Simulation summary

## HfO2(-111) (monoclinic, fluorinated, F coverage 18.3 nm⁻²), N atom (bonded to 2 C and Zr; one of 2 alike) of intact adsorbed ZrCp(NMe2)3, surface coverage 0.76 nm⁻²
r2SCAN ΔSCF on r2SCAN+rVV10 geometries results
remark: not checked against measurements; the surface is metastable, as it has a lower form; partly dissociated, with a bond stretched by over 18%; a bond of the surface opens
ΔBE N 1s vs. isolated ZrCp(NMe2)3 molecule (N bonded to 2 C and Zr, 3-atom average): 1.53 eV
initial-state part of the N 1s shift (relative to N bonded to 2 C and Zr in gaseous ZrCp(NMe2)3, a mean over 3 such atoms): 2.28 eV
final-state (screening) part of the N 1s shift (relative to N bonded to 2 C and Zr in gaseous ZrCp(NMe2)3, a mean over 3 such atoms): -0.75 eV

## reaction Zr(Cp)* → Zr* + (Cp)* on Al-terminated D023-ZrAl3(110)
r2SCAN+rVV10//rev-vdW-DF2 results
remark: the same calculation in rev-vdW-DF2 missed its lab check
activation energy from the adsorbed reactant: 2.71 eV

## reaction MoO2Br2(g) + 5/3 BH3(g) → Mo(s) + 2/3 BBr3(g) + BH2OH(g) + H2O(g)
r2SCAN+rVV10//rev-vdW-DF2 results
remark: this method missed its lab check, putting depositions too far uphill
reaction energy (electronic): -2.34 eV
Δ_rG at 200 °C, p_i = 1 bar for every gas: -2.03 eV
Δ_rG at 300 °C, p_i = 1 bar for every gas: -2.02 eV
Δ_rG at 400 °C, p_i = 1 bar for every gas: -2.00 eV

## 4H-SiC, C(i)–S(C) center, 4H polytype, +1 charge state, C1 symmetry
PBEsol at r2SCAN's lattice results
C-C bond distance at the defect site: 1.413 Å

## dried amorphous SiO2, with strained, exposed Si and 1.4 free OH per nm², reaction O-H* + Si2Cl6 → O-Si(SiCl3)Cl2* + HCl (first ligand exchange; SiCl3 = trichlorosilyl), 1.45 nm² surface cell
HSE06-D3(BJ)//r2SCAN+rVV10 with a ωB97M-V cluster correction results
remark: not checked against measurements; may bind too strongly, as part of the slab is held; one patch of a glass that a learned potential made
adsorption energy E_ads of the reactant (negative = exothermic): -0.94 eV

## hexagonal La2O3, Ti(La) center, charge -1, atom: O with 3 La at 2.26 to 2.36 Å, 3.3 Å from the defect
r2SCAN ΔSCF results
remark: such values missed their lab check; the ground state's spin is unsure
O 1s BE shift referenced to the same crystallographic site in the pristine host: -0.58 eV
O 1s BE shift referenced to the mean over O sites in the pristine host: -0.45 eV
initial-state contribution to the O 1s core-level shift relative to the same site in the perfect crystal: -0.49 eV
core-hole screening component of the oxygen 1s XPS chemical shift vs. the same crystallographic site in the defect-free crystal: -0.09 eV

## the reaction Al(CH3)3* → Al(CH3)2* + CH3* on Al-terminated θ-CuAl2(001) precovered with 2.2 dmap per nm², 1.83 nm² cell, dmap: 1-dimethylamino-2-propoxide
r2SCAN+rVV10//rev-vdW-DF2 results
remark: the same calculation in rev-vdW-DF2 missed its lab check on clean surfaces' barriers; the surface itself rearranges; the layer rearranges into a higher form than its reference, and a lower one may exist; getting through the layer probably has a higher barrier
reverse barrier height, E_b,rev, from products at infinite separation on the surface: 0.53 eV

## diamond cubic Si (Fd-3m), In on Si's site next to interstitial Fe, net spin 4 μB at charge +1 and 3 μB at charge 0
HISS results
remark: such values missed their lab check
E_rel (q = +1, from the q = 0 geometry): 0.08 eV
S (q = +1, from the q = 0 geometry): 4.0
energy of the effective phonon mode at charge +1, 1D configuration coordinate for the +1/0 transition: 21 meV
E_rel (q = 0, from the q = +1 geometry): 0.08 eV
S (q = 0, from the q = +1 geometry): 3.8
energy of the effective phonon mode at charge 0, 1D configuration coordinate for the +1/0 transition: 21 meV

## amorphous 1:4:1 indium-gallium-zinc oxide, Ga atom (bonded to 4 O; 2.75 Å from the defect) at interstitial H (charge -1; as H on metal; nearest metals Zn at 1.6 Å, Ga at 1.8 Å, Ga at 2.4 Å, Ga at 2.8 Å and Ga at 2.9 Å)
r2SCAN results
remark: not checked against measurements; a learned potential made the glass; usually not the lowest form at this charge; includes a lasting rearrangement of the glass; without the cell's charged background, about 0.2 eV higher per unit of positive charge; with the core hole its sign may differ
Ga 1s BE shift (initial state only) vs. mean Ga BE of the defect-free film: 0.16 eV
initial-state Ga 1s core-level binding energy shift relative to the same atom in the defect-free structure: 0.09 eV

## tetragonal (P42/nmc) ZrO2 with Al on 3.12% of the cation sites and Cl on 1.56% of the anion sites, stress-free, one quasi-random Zr31AlO63Cl cell
r2SCAN+rVV10 results
remark: this method missed its lab check
energy relative to the polar orthorhombic Pca2_1 phase: 19.0 meV per formula unit

## clean RuO2(110) surface, ordered monolayer of the phosphonic acid C6H7O3P (R-PO(OH)2 → RPO3H* + H*, R = phenyl, H* on a surface anion), surface density 5.1 molecules per nm², 2 in each cell
r2SCAN+rVV10 on rev-vdW-DF2 geometries results
remark: this kind of calculation missed its lab check; r2SCAN+rVV10's magnetism here may be an artefact; such changes were mostly too negative; not every molecule is bonded to the surface; protons moved, so the layer isn't quite the equation's product; without spin, though the layer may be magnetic
overlayer-induced change in work function ΔW: -1.10 eV

## first transition state in the aqueous cleavage of the Si-Si bond of Si(OH)-Si at a corner of a ten-atom cage cut from silicon and capped with H, as on a (111) face (a cluster model of silicon) by OH⁻, 3 further explicit waters, etchant at 1 mol/L, associative path; at this point: Si-O forms and H transfer
B3LYP-D4/C-PCM results
Si–Si(leaving group) distance: 2.349 Å
imaginary frequency (absolute value): 155 cm^-1
bond-forming Si–O distance: 2.457 Å
angle between the incoming and leaving groups at the reaction center: 84 degrees